Simulation summary

crystal & symmetry & system & theory & result \\
\hline
rhombohedral Ga$_{12}$CdCs$_{4}$Sb$_{6}$P$_{4}$ & R-3 & - & DFT-r2SCAN & calculated density 5.43 g/cc; formation energy ΔE$_{cp}$ relative to the most competing phases 45 meV atom⁻¹; cohesive energy E$_{c}$ 2.84 eV atom⁻¹ \\
Ni₂NdSi₂ & I4/mmm & (112) slab, no spin & DFT-PBEsol & surface energy γ 1.79 J/m² \\
hexagonal Zn$_{2}$Nb & P6$_{3}$/mmc & (10-11) facet & DFT-r2SCAN & surface energy γ 2.14 J/m² \\
ScO & Pmmn & - & DFT-r2SCAN & shear modulus G 59 GPa; Young modulus 155 GPa \\
ZnSn2Cl6 & C2/c & - & DFT-r2SCAN & formation energy -1.22 eV atom⁻¹ \\
langasite-type HfGa$_{5}$La$_{3}$O$_{14}$ & - & - & DFT-r2SCAN & formation energy -2.89 eV atom⁻¹ \\
monoclinic MgP$_{4}$Te & Pc & - & DFT-HSE06 & calculated minimum direct band gap 0.78 eV; calculated electronic band gap E$_{g}$ with SOC included 0.78 eV \\
LiMg2InSb4 & Pc & temperature: 300 & derived from AMSET without the carriers' screening of phonons (r2SCAN's bands fitted to HSE06's, with spin-orbit coupling), and from the phonons' Boltzmann equation (r2SCAN) & peak p-type ZT at 600 K with the lattice thermal conductivity scaled from 300 K 0.66 \\